Computed values

| compound | space group | system | method | remark | result |
|---|---|---|---|---|---|
| splitting of SiCl(CH3)3* into co-products SiCl(CH3)2* and CH3* on the (111) face of iridium | - | - | rev-vdW-DF2 | a lower path, on which other bonds change too, may exist | C-Si distance in the transition state (breaking bond) 2.81 Å; magnitude of the transition state's imaginary frequency (rigid slab) 65 cm-1; net Bader charge on the adsorbate in the transition state 0.21 e; zero-point correction to the forward barrier -0.07 eV |
| the first transition state in the aqueous cleavage of the Ga-O bond of Ga(OH)2(H2O)-OGa(OH)2(H2O) (a cluster model of Ga2O3) by H2SO4 | - | 3 further explicit waters, etchant at 1 mol/L, its parts already together, a path on which the metal first binds the new group; at this point: Ga-O forms | B3LYP-D4/C-PCM | - | Ga-O distance (bond to the leaving group) 1.916 Å; magnitude of the imaginary frequency 67 cm-1; Ga-O distance (forming bond) 2.626 Å; angle between the forming bond and the bond to the leaving group 73 degrees |
| a regular Si-O bond near the interface of amorphous SiO2 on amorphous InGaZnO4 | - | 0.1 Å into the amorphous InGaZnO4 from interface 2, total charge 0, reaction: Si-O + H2 → Si-H + H-O | r²SCAN | one path at one site in one model; an end point may not be fully relaxed; more than one step, with one saddle converged; the path dips below its end; the products have a lower arrangement; not checked against measurements | reverse barrier 0.52 eV |
| rhombohedral BaTiO3 | R3m | Cu on Ba's site | r²SCAN | - | Bader charge of the Cu atom (defect charge +1) 1.27 e; Bader charge of the Cu atom (defect charge 0) 1.12 e; Bader charge of the Cu atom (defect charge -1) 0.80 e |
| hydrogen-occupied oxygen vacancy (one H) in a-In-Ga-Zn-O, metal atomic ratio In:Ga:Zn = 1:1:2 | - | charge +1, with H bonded to Zn at 1.66 Å, Zn at 1.81 Å, and 2.61 Å from the nearest O | r²SCAN | a learned potential made the glass; this method's wavenumbers just missed their lab check | highest harmonic wavenumber of H 1426 cm-1; Bader charge of H -0.41 e |
| La2RhSi3 | P6/mmm | r2SCAN structure | r2SCAN + spin-orbit coupling + Boltzmann transport with a constant mean free path | the same calculation in r2SCAN missed its lab check | apparent carrier density from the size of the mean Hall coefficient at 295 K 0.984 ×10²² cm⁻³; Hall mobility at 295 K per nm of mean free path 2.00 cm²/(V s) |
| gaseous SiMe(OEt)⁺ | - | doublet, cation of: ethoxo(methyl)silicon | ωB97X-D3(BJ) | - | zero-point energy 2.928 eV |
| freestanding (001)-oriented monoclinic Hf0.5Zr0.5O2 (P21/c) thin film with a thickness of 6 cation layers | - | Hf and Zr in alternate planes, with 1 × (O added as a peroxide) on each face per 27 Å² cell | r2SCAN+rVV10 | not checked against measurements | mean cation Bader charge in cation layer 1 (counted from the face with the higher vacuum level) 2.61 e; mean cation Bader charge in cation layer 2 (counted from the face with the higher vacuum level) 2.66 e; mean cation Bader charge in cation layer 3 (counted from the face with the higher vacuum level) 2.66 e; mean cation Bader charge in cation layer 4 (counted from the face with the higher vacuum level) 2.66 e; mean cation Bader charge in cation layer 5 (counted from the face with the higher vacuum level) 2.66 e; mean cation Bader charge in cation layer 6 (counted from the face with the higher vacuum level) 2.62 e |
| Si(100)-(2×1), with one H on each dimer atom | - | Br atom (in Br3Hf; bonded to Hf; one of 3 alike) of the adsorbed product of the step Si-H* + HfBr4 → Si-HfBr3* + HBr, coverage 0.85 per nm² | r2SCAN on r2SCAN+rVV10 geometries | the product may have lower forms | Bader charge of Br (ground state) -0.55 e; Bader charge of Br (with the core hole, counting its charge) 0.12 e; adsorbate's gain of Bader electrons with the core hole (which overstates the charge transfer) 0.28; range of the initial-state Br 3d5/2 shifts over the like atoms (highest less lowest) 0.08 eV |
| amorphous Si2N2O network | - | one Kr atom, at one cell's bottleneck, in a ring of 6 Si, 5 N and 1 O atoms, centred 1.81 Å from the nearest atom of the undisturbed glass, closest contact Kr to N 2.46 Å | r2SCAN+rVV10 | not checked against measurements; a learned potential made the glass | barrier to permeation (highest point of the easiest path through the glass, relative to the free gas) 5.95 eV; barrier to diffusion (highest point of the easiest path through the glass, relative to the lowest site) 4.55 eV; zero-point correction to the barrier to permeation 0.03 eV |
| Al(CH3CH(CH3)O)(C2H5) on the Al-terminated Al3Ti(110) surface | - | - | optB88-vdW//rev-vdW-DF2 | the same calculation in rev-vdW-DF2 missed its lab check | formation energy (against Al(s), CH4(g), H2O(g) and H2(g)) 0.66 eV |
| amorphous Ga-Zn oxide (Ga:Zn = 5:1) | - | O atom (bonded to 1 Ga and 3 Zn at 1.83 to 2.32 Å), defect-free, quenched sample 1 | r²SCAN | such values missed their lab check; a learned potential made the glass; the sign means little, as η is near 1 | quadrupole coupling C_Q of ¹⁷O 3.68 MHz; field-gradient asymmetry η 0.92 |